Simulation summary

Task: estimate the r2SCAN+rVV10 result for CdGa₄Sb₄Se (Imm2).
Answer: density 5.60 g/cm³, energy above competing phases 27 meV/atom and cohesive energy 3.02 eV/atom

Q: What does DFT-r2SCAN give for Sr2W2N5 (C2/m)?
A: The density is 7.27 g/cm³, the energy above competing phases is 48 meV/atom, the cohesive energy is 5.75 eV/atom and the states at Fermi level is 0.13 per eV per atom.

Task: estimate the DFT-r2SCAN result for TmCr4Al8 (I4/mmm).
Answer: density 4.72 g/cm³, energy above competing phases 2 meV/atom and states at Fermi level 0.29 per eV per atom

Task: estimate the DFT-r2SCAN result for Sn3WO6 (P1).
Answer: density 4.80 g/cm³, energy above competing phases 105 meV/atom and cohesive energy 5.15 eV/atom

Task: estimate the DFT-r2SCAN result for Sc3InSe6 (R3).
Answer: density 4.87 g/cm³, energy above competing phases 59 meV/atom and cohesive energy 4.56 eV/atom

Task: estimate the DFT-r2SCAN result for HfMn₂ (P6₃/mmc).
Answer: density 10.08 g/cm³, energy above competing phases -76 meV/atom, cohesive energy 4.46 eV/atom and states at Fermi level 0.49 per eV per atom

Task: estimate the DFT-r2SCAN result for Pu2ZnGa3 (P63/mmc).
Answer: density 10.94 g/cm³, energy above competing phases 18 meV/atom, cohesive energy 3.23 eV/atom and states at Fermi level 0.79 per eV per atom

Task: estimate the DFT-r2SCAN result for ZnSc₂O₂ (I4/mmm).
Answer: density 4.25 g/cm³, energy above competing phases 222 meV/atom, cohesive energy 5.53 eV/atom and states at Fermi level 0.18 per eV per atom

Task: estimate the DFT-r2SCAN result for Sc₈N₅ (R3̄m).
Answer: density 3.77 g/cm³, energy above competing phases 28 meV/atom, cohesive energy 5.99 eV/atom and states at Fermi level 0.48 per eV per atom

Task: estimate the r2SCAN+rVV10 result for sulvanite-type Cu₃TaTe₄.
Answer: density 7.12 g/cm³, energy above competing phases -70 meV/atom and cohesive energy 4.14 eV/atom

Task: estimate the optB86b-vdW result for As₃Se₂ (R3̄m).
Answer: density 5.97 g/cm³, energy above competing phases 136 meV/atom and states at Fermi level 0.66 per eV per atom

Q: What does DFT-PBEsol give for Y₂Zn₃ (Cmcm)?
A: The density is 6.03 g/cm³, the energy above competing phases is 31 meV/atom and the states at Fermi level is 0.82 per eV per atom.

Q: What does DFT-r2SCAN give for ordered Mg₀.₂₅Cd₀.₇₅S (P4̄3m)?
A: The density is 4.12 g/cm³, the energy above competing phases is 11 meV/atom and the cohesive energy is 3.11 eV/atom.

Task: estimate the DFT-r2SCAN result for PtZn₂Ga (P6₃/mmc).
Answer: density 10.51 g/cm³, energy above competing phases 2 meV/atom, cohesive energy 3.33 eV/atom and states at Fermi level 0.21 per eV per atom

Experiment gives Ba2BiInSe5 (Cmc21) a density of 6.049 g/cm³ (single crystal, 293 K, X-ray density, single-crystal X-ray diffraction).
Task: estimate the r2SCAN+rVV10 result for Ba₂BiInSe₅ (Cmc2₁).
Answer: density 6.04 g/cm³, energy above competing phases -24 meV/atom and cohesive energy 4.03 eV/atom

Task: estimate the DFT-r2SCAN result for Li3MgZn (R3m).
Answer: density 2.13 g/cm³, energy above competing phases 29 meV/atom, cohesive energy 1.66 eV/atom and states at Fermi level 0.35 per eV per atom

Task: estimate the r2SCAN+U result for double perovskite Ba2NiMoO6 (Fm-3m).
Answer: density 6.64 g/cm³ and energy above competing phases -23 meV/atom

Task: estimate the DFT-r2SCAN result for CaAu₂Si (Cmcm).
Answer: density 9.19 g/cm³, energy above competing phases 39 meV/atom and states at Fermi level 0.41 per eV per atom

Task: estimate the DFT-r2SCAN result for Fe₃GaGe₂ (P6/mmm).
Answer: density 7.30 g/cm³, energy above competing phases -3 meV/atom, cohesive energy 4.18 eV/atom and states at Fermi level 0.30 per eV per atom

Task: estimate the DFT-r2SCAN result for NaLuO₂ (R3̄m).
Answer: density 7.31 g/cm³, energy above competing phases -141 meV/atom and cohesive energy 5.83 eV/atom

Q: What does r2SCAN+U give for Ca₄FeAl₅Si₆O₂₄(OH)₂ (Pm)?
A: The density is 3.41 g/cm³ and the energy above competing phases is 2 meV/atom.

Task: estimate the DFT-r2SCAN result for Ca₂PdCu₂ (Immm).
Answer: density 5.20 g/cm³, energy above competing phases 34 meV/atom, cohesive energy 3.55 eV/atom and states at Fermi level 0.43 per eV per atom

In the lab, CsAuCl4 (C2/c) shows a density of 4.118 g/cm³ (monoclinic).
Q: What does rev-vdW-DF2 give for CsAuCl4 (C2/c)?
A: The density is 4.17 g/cm³ and the energy above competing phases is -47 meV/atom.

Q: What does vdW-DF-cx give for stannite CuZn₂InS₄ (I4̄2m)?
A: The density is 4.49 g/cm³ and the energy above competing phases is 5 meV/atom.